Calculated properties

LAK on r²SCAN geometries run on low-density a-InGaZnO4 (ρ = 4.75 g/cm³), O atom (bonded to 2 In, 1 Ga and 1 Zn; 3.10 Å from the defect) at an O vacancy (charge 0; the missing O was bonded to 2 In and 1 Zn; nearest metals Zn at 1.6 Å, In at 1.9 Å, In at 2.5 Å, Ga at 3.0 Å and Ga at 3.5 Å) (remark: such values missed their lab check; a learned potential made the glass) finished: quadrupole coupling C_Q of ¹⁷O = -2.10 MHz
r2SCAN run on amorphous multicomponent oxide with In, Ga and Zn cations in a mole ratio of 1:1:4, O atom (bonded to 1 Ga and 2 Zn; 2.69 Å from the defect) at an O vacancy holding two H (charge 0; as two H on metals; the missing O was bonded to 1 In and 3 Zn; nearest metals Zn at 1.9 Å, Zn at 2.1 Å, Zn at 2.3 Å, In at 2.6 Å and Zn at 3.1 Å) (remark: such values missed their lab check; a learned potential made the glass) finished: quadrupole coupling C_Q of ¹⁷O = 5.15 MHz, field-gradient asymmetry η = 0.61
LAK on r²SCAN geometries run on amorphous Ga-Zn-O with Ga:Zn = 1:2, O atom (bonded to 2 Ga and 1 Zn at 1.82 to 1.94 Å), pristine structure from quench run 1 (remark: such values missed their lab check; a learned potential made the glass; the sign means little, as η is near 1) finished: quadrupole coupling C_Q of ¹⁷O = 4.30 MHz
r2SCAN run on amorphous multicomponent oxide with In, Ga and Zn cations in a mole ratio of 2:2:1, O atom (bonded to 4 In at 2.09 to 2.22 Å), pristine structure from quench run 8 (remark: such values missed their lab check; a learned potential made the glass) finished: quadrupole coupling C_Q of ¹⁷O = 1.31 MHz, field-gradient asymmetry η = 0.63
HSE06 on r²SCAN geometries run on amorphous multicomponent oxide with In, Ga and Zn cations in a mole ratio of 4:2:3, O atom (bonded to 1 In, 1 Ga and 1 Zn; 3.74 Å from the defect) at an O vacancy (charge +2; the missing O was bonded to 2 In, 1 Ga and 1 Zn; nearest metals Zn at 1.8 Å, Ga at 2.5 Å, In at 2.6 Å, In at 2.7 Å and Zn at 3.5 Å) (remark: such values missed their lab check; a learned potential made the glass; the structure isn't a minimum in HSE06) finished: quadrupole coupling C_Q of ¹⁷O = 5.56 MHz
r2SCAN run on amorphous multicomponent oxide with In, Ga and Zn cations in a mole ratio of 2:1:1, O atom (bonded to 3 In; 3.59 Å from the defect) at an O vacancy (charge 0; the missing O was bonded to 3 In and 1 Zn; nearest metals Zn at 1.8 Å, In at 1.9 Å, In at 2.1 Å, In at 2.2 Å and In at 3.6 Å) (remark: such values missed their lab check; a learned potential made the glass; includes a lasting rearrangement of the glass) finished: quadrupole coupling C_Q of ¹⁷O = 3.69 MHz, field-gradient asymmetry η = 0.55
HSE06 on r²SCAN geometries run on amorphous multicomponent oxide with In, Ga and Zn cations in a mole ratio of 3:1:2, O atom (bonded to 1 In, 1 Ga and 2 Zn at 2.01 to 2.29 Å), pristine structure from quench run 1 (remark: such values missed their lab check; a learned potential made the glass) finished: quadrupole coupling C_Q of ¹⁷O = 2.13 MHz
LAK on r²SCAN geometries run on amorphous In-Ga-Zn oxide (In:Ga:Zn = 5:1:3), O atom (bonded to 1 In, 1 Ga and 2 Zn; 3.58 Å from the defect) at interstitial H (charge -1; as a hydroxyl; nearest metals In at 2.4 Å, In at 2.6 Å, In at 2.6 Å, Ga at 2.7 Å and In at 3.0 Å) (remark: such values missed their lab check; a learned potential made the glass; the structure isn't a minimum in HSE06; it may ionize in a larger cell; metals trap two of the electrons, and in HSE06 such forms are almost never as stable as charge +1) finished: quadrupole coupling C_Q of ¹⁷O = -2.08 MHz
LAK on r²SCAN geometries run on amorphous multicomponent oxide with In, Ga and Zn cations in a mole ratio of 2:1:2, O atom (bonded to 2 In and 2 Zn; 2.80 Å from the defect) (the lower in coupling of 2 such) at an O vacancy (charge +2; the missing O was bonded to 1 Ga and 3 Zn; nearest metals Ga at 1.8 Å, Zn at 2.0 Å, Zn at 2.2 Å, Zn at 2.7 Å and In at 3.6 Å) (remark: such values missed their lab check; a learned potential made the glass) finished: quadrupole coupling C_Q of ¹⁷O = 1.27 MHz
LAK on r²SCAN geometries run on amorphous multicomponent oxide with In, Ga and Zn cations in a mole ratio of 10:1:1, O atom (bonded to 4 In; 3.02 Å from the defect) at interstitial H (charge -1; as a hydroxyl; nearest metals In at 2.4 Å, In at 2.5 Å, In at 2.5 Å, In at 2.6 Å and In at 3.1 Å) (remark: such values missed their lab check; a learned potential made the glass; it may ionize in a larger cell; metals trap two of the electrons, and in HSE06 such forms are almost never as stable as charge +1; includes a lasting rearrangement of the glass) finished: quadrupole coupling C_Q of ¹⁷O = -1.50 MHz
r2SCAN run on amorphous form of Ga2O3, O atom (bonded to 4 Ga at 1.91 to 2.23 Å), pristine structure from quench run 3 (remark: such values missed their lab check; a learned potential made the glass) finished: quadrupole coupling C_Q of ¹⁷O = 2.34 MHz, field-gradient asymmetry η = 0.66
HSE06 on r²SCAN geometries run on amorphous In-Zn-O with In:Zn = 1:1, O atom (bonded to 2 In and 1 Zn; to 3 In without the defect; 1.48 Å from the defect) at interstitial H (charge -1; as a hydroxyl; nearest metals Zn at 2.5 Å, In at 2.6 Å, In at 2.7 Å, Zn at 2.8 Å and In at 2.8 Å) (remark: such values missed their lab check; a learned potential made the glass; it may ionize in a larger cell; metals trap two of the electrons, and in HSE06 such forms are almost never as stable as charge +1; includes a lasting rearrangement of the glass) finished: quadrupole coupling C_Q of ¹⁷O = 4.03 MHz
LAK on r²SCAN geometries run on amorphous In-Ga-O with In:Ga = 3:1, O atom (bonded to 3 In and 1 Ga; 3.52 Å from the defect) at interstitial H (charge -1; as a hydroxyl; nearest metals In at 2.4 Å, In at 2.5 Å, In at 2.6 Å, Ga at 2.9 Å and In at 2.9 Å) (remark: such values missed their lab check; a learned potential made the glass; it may ionize in a larger cell; metals trap two of the electrons, and in HSE06 such forms are almost never as stable as charge +1; the sign means little, as η is near 1) finished: quadrupole coupling C_Q of ¹⁷O = -1.84 MHz
HSE06 on r²SCAN geometries run on amorphous In-Ga-Zn oxide (In:Ga:Zn = 1:3:6), O atom (bonded to 1 Ga and 3 Zn; 3.51 Å from the defect) at interstitial H (charge -1; as a hydroxyl; nearest metals Zn at 2.4 Å, Zn at 2.4 Å, Zn at 2.6 Å, Ga at 2.7 Å and Ga at 2.8 Å) (remark: such values missed their lab check; a learned potential made the glass; metals trap two of the electrons, and in HSE06 such forms are almost never as stable as charge +1; includes a lasting rearrangement of the glass) finished: quadrupole coupling C_Q of ¹⁷O = 2.81 MHz